Computed values

- Zn at the (11-23)[1-100] symmetric tilt grain boundary in hcp Ru, substituting for Ru 1.2 Å from the boundary plane, one solute atom per 0.83 nm²: r²SCAN (remark: this method missed its lab check) E_seg relative to a substitutional site in bulk Ru (negative if bound) -0.64 eV